Simulation summary

| Compound | Symmetry | System | Theory | Remark | Result | measured |
|---|---|---|---|---|---|---|
| MgCdPb2O4 | P4mm, No. 99 | pressure: 4 GPa | LDA | - | calculated lowest direct band-gap energy E_dir 1.230 eV | - |
| TiAsCl | P3m1, No. 156 | - | PBE+D3(BJ) | doubtful | static dielectric constant κ 45.6 | - |
| α-Sr2VO4 | - | - | SCAN | - | total magnetic moment per atom 0.14 Bohr magnetons per atom | - |
| B8 aluminum monophosphide | - | optimized at 2 GPa, initially NiAs-type | rev-vdW-DF2 | - | electronic density of states near the Fermi level (within about 0.2 eV) 0.171 states/eV per atom; avg. Fermi velocity vF 5.752 10⁵ m/s; H − H(P63/mmc) -394.1 meV atom⁻¹ | - |
| rock-salt PbSe | Fm-3m | +2% uniaxial strain along [110] | rev-vdW-DF2 | without LO-TO splitting | highest-frequency Γ mode without LO–TO splitting 49 1/cm | unstrained PbSe (Fm-3m): zone-centre TO phonon = 44 cm⁻¹ (300 K) |
| NbMoSe4 | P-6m2, No. 187 | - | PBE+D3(BJ) | - | volumetric mass density 6.849 g/cm^3; mean nearest-neighbour distance 2.561 Å; lattice parameter a 3.349 Å; unit-cell parameter c 12.60 Å; Nb-site bond length averaged over the 6 nearest neighbours 2.580 Å | - |
| PbSn2C3 | P3m1, No. 156 | -2% uniaxial deformation along [0001] | PBEsol | - | lattice parameter a 3.619 Å; unit-cell parameter c 8.667 Å; volumetric mass density 8.121 g/cm^3; mean nearest-neighbour distance 2.171 Å; minimum first-shell distance around Pb 2.228 Å; distance from lead to the furthest atom in its first coordination sphere 2.258 Å | - |
| ordered Hf0.25Ti0.75O2 | P2/m, No. 10 | - | PBE | - | hole effective mass (harmonic mean over directions) 2.192 m₀ | - |
| 15R-ZnS | R3m | - | revTPSS | doubtful: it includes the strain energy of another functional's geometry | energy difference ΔE with respect to the P63mc phase -0.35 meV atom⁻¹ | - |
| RhCu5Al6 | Pmmm | - | r2SCAN | - | calculated VBM–CBM gap 0.00 eV | - |
| ordered Zn0.75Cd0.25Te | P-43m, No. 215 | - | LDA | - | K0 53 GPa | - |
| Sc3Y2N5 | I4/mmm | - | PBEsol | - | E_form -1.95 eV/atom | - |
| sodium titanium disulfide | R-3m, No. 166 | - | LDA | - | electronic density of states near the Fermi level (within about 0.2 eV) 0.579 states/eV per atom; avg. Fermi velocity vF 3.271 10⁵ m/s | - |
| ordered GaTe0.75Se0.25 | P3m1, No. 156 | +2% uniaxial deformation along [0001] | r2SCAN+D3(BJ) | - | hole effective mass (harmonic mean over directions) 0.308 m₀ | - |
| Zr2Sn3S5Se5 | P3m1, No. 156 | using the Ti2Sn3S5Se5 cell parameters | rev-vdW-DF2 | - | mean nearest-neighbour distance 2.615 Å; Zr-site bond length averaged over the 6 nearest neighbours 2.593 Å | - |
| TlPbI3 | Pm-3m | at 2 GPa | rVV10 | without LO-TO splitting | highest-frequency Γ mode without LO–TO splitting 129 1/cm | - |
| SnSi2C3 | I-4m2, No. 119 | (001) biaxial strain, ε = -1.2% | LDA | - | volume 11.5 Å3/atom | - |
| In2AlP2As | I-4m2, No. 119 | - | PBE | - | volume 25.2 Å3/atom | - |
| Sc5InN6 | P2/m, No. 10 | - | PBE | - | hole effective mass (harmonic mean over directions) 0.443 m₀; GH 135.0 GPa; aggregate Young's modulus Y (VRH) 328.0 GPa; Hill-averaged Poisson ratio 0.215; longitudinal wave speed cL in a polycrystal 8.631 km/s | - |
| InGa3Se2S2 | P3m1, No. 156 | - | GW (G0W0@PBEsol) | - | calculated VBM–CBM gap 1.78 eV | - |
| Pb2ZrTiO6 | Pmm2 | -0.5% biaxial strain in the (100) plane | PBEsol | - | volume 13.5 Å3/atom | - |
| InGaSSe | - | sheet, in-plane uniaxial ε = +4.8%, ⊥ shortest lattice translation | PBE | doubtful | electron affinity χ 4.95 eV | - |
| ordered Al0.25Ga0.75N | Cm, No. 8 | - | PBE0@PBE | - | calculated VBM–CBM gap 4.59 eV | Al0.25Ga0.75N (alloy, amorphous): optical gap = 4.1 eV (film, from transmission cutoff near 300 nm, UV-visible transmission) |
| orthorhombic ZnSiN2 | Pna21 | at 20 GPa | r2SCAN | doubtful | hole effective mass (harmonic mean over directions) 1.201 m₀ | - |